Calculations on a-B2Hf2O7 on top of InAs with r²SCAN (remark: a learned potential made the glass; this method failed its lab check) yield a ρ (insulator) of 5.603 g cm⁻³ and an electronic contribution to the insulator's dielectric constant of 3.046.
With r²SCAN+rVV10 with HSE06 band edges, we obtain for RbAlF4(100) on a hexagonal GaN(10-10) substrate a band offset VBM(film) − VBM(substrate) of -3.38 eV and a band offset CBM(film) − CBM(substrate) of 3.08 eV.
Calculations on Fm-3m LaS(100) on P-3m1 BaMg2P2(10-11) with r²SCAN+rVV10 yield a d_min (film–substrate) of 2.54 angstrom and an interfacial dipole shift of -0.39 eV.
Calculations on In3Mo on amorphous HfO2 with r²SCAN with HSE06 band edges (remark: a learned potential made the glass; doubtful) yield a p-type Schottky barrier of 3.899 eV.
With r²SCAN+rVV10, we obtain for a film of WSi2(101) on BiS2(10-1) a d_min (film–substrate) of 2.18 angstrom and an interfacial dipole shift of 0.12 eV.
With r²SCAN+rVV10 with HSE06 band edges, we obtain for a TiAl(101)/SrCu2O2(100) Schottky contact (remark: this method failed a lab check: a barrier's change between two metals on one substrate) an n-type Schottky barrier of 1.18 eV and a p-type Schottky barrier of 1.91 eV.
Calculations on crystalline Zr3NbN4 in contact with a-ZrO2, with 4.5 O/nm² at the interface with r²SCAN (remark: a learned potential made the glass) yield a workfunction of the detached gate metal of 5.670 eV.
With r²SCAN+rVV10 with HSE06 band edges, we obtain for ZnO(10-10) on a Li2CeN2(0001) substrate a band offset VBM(film) − VBM(substrate) of -1.30 eV and a band offset CBM(film) − CBM(substrate) of -1.46 eV.
Calculations on Sn(100) in contact with N-terminated Ta2N(11−21) with r²SCAN+rVV10 yield an interfacial cleavage energy of 1.21 J/m^2, a min(W_sep, 2γ_metal) of 1.19 J/m^2 and an interfacial distance of 1.99 angstrom.
Calculations on a-La2Ti2O7 on top of GaN with r²SCAN with hybrid band edges (remark: a learned potential made the glass; this method failed a lab check: barrier for electrons) yield an electron tunneling barrier of 1.283 eV.
Calculations on P42/mnm MoO2(100) on P21/c TaON(100) with r²SCAN+rVV10 yield a d_min (film–substrate) of 2.02 angstrom and an interfacial dipole shift of 0.49 eV.
Calculations on RbBr(110) on a CdSnAs2(110) substrate with r²SCAN+rVV10 with HSE06 band edges yield a band offset VBM(film) − VBM(substrate) of -2.69 eV and a band offset CBM(film) − CBM(substrate) of 2.48 eV.
With r²SCAN, we obtain for SiO2 layer on 4H-SiC(0001) with Si replaced by Sb at the interface (impurity sheet density 1.74×10¹⁴ cm⁻²) (remark: energies inside the oxide are probably several eV too high; an idealized interface; this method failed its lab check) a substitutional site energy on the Si site in the interior of 4H-SiC, relative to the main interface site of 1.06 eV, an energy of the impurity substituting for Si in the fifth atomic layer of 4H-SiC, relative to the main interface site of 1.01 eV, a ΔE for Si-site substitution in atomic layer 3 of 4H-SiC, relative to the main interface site of 0.80 eV, a relative energy of the substitutional impurity on the Si site in the 1st atomic layer of 4H-SiC (main interface site = 0) of 0.00 eV and a dopant energy on the Si sublattice deep inside SiO2, relative to the primary interface site of 2.57 eV.
Calculations on Os(0001) in contact with Hf-terminated HfB2(0001) with r²SCAN+rVV10 yield an interfacial cleavage energy of 5.92 J/m^2, a min(W_sep, 2γ_metal) of 5.92 J/m^2, a θc of 51 degrees and an interfacial distance of 2.42 angstrom.
Calculations on Cu(001) on ReB2(10−10) (rhenium diboride structure) with r²SCAN+rVV10 yield an interfacial cleavage energy of 3.88 J/m^2, a min(W_sep, 2γ_metal) of 3.88 J/m^2, a θc of 23 degrees and an interfacial distance of 1.73 angstrom.
With r²SCAN+rVV10, we obtain for a film of Sr2Si(001) on trigonal GeO2(10-10) a work of separation (WoS) of 2.88 J/m^2, a d_min (film–substrate) of 1.73 angstrom and an interfacial dipole shift of -2.86 eV.
With r²SCAN+rVV10, we obtain for a film of Mo(110) on ZrS3(001) (remark: this method failed a lab check: work of separation) a work of separation (WoS) of 3.12 J/m^2.
Calculations on a film of La2O2Se(0001) on RbSmO2(0001) with r²SCAN+rVV10 yield a work of separation (WoS) of 0.19 J/m^2, a d_min (film–substrate) of 3.09 angstrom and an interfacial dipole shift of 0.45 eV.
Calculations on a film of CaAg(111) on InAs(110) with r²SCAN+rVV10 (remark: this method failed a lab check: work of separation) yield a work of separation (WoS) of 1.37 J/m^2.
With r²SCAN+rVV10, we obtain for a film of Pt2Si(101) on CuBS2(110) (remark: this method failed a lab check: work of separation) a work of separation (WoS) of 0.90 J/m^2.
With r²SCAN, we obtain for a-Ti0.6Nb0.4O2.2 on top of GaN (remark: a learned potential made the glass) a ρ (insulator) of 3.293 g cm⁻³ and an electronic contribution to the insulator's dielectric constant of 4.030.
With r²SCAN with HSE06 band edges, we obtain for an YIn3/SiGe(110) stack (remark: this method failed its lab check) an n-type Schottky barrier of 0.64 eV and a p-type Schottky barrier of 0.39 eV.
With r²SCAN+rVV10 with HSE06 band edges, we obtain for a NdSe(100)/Na2O(110) Schottky contact (remark: this method failed a lab check: a barrier's change between two metals on one substrate; 4f levels left out) an n-type Schottky barrier of 0.25 eV and a p-type Schottky barrier of 3.34 eV.
Calculations on WIr3 on CdTe(001) with r²SCAN with HSE06 band edges (remark: this method failed its lab check) yield an n-type Schottky barrier of 0.78 eV and a p-type Schottky barrier of 0.47 eV.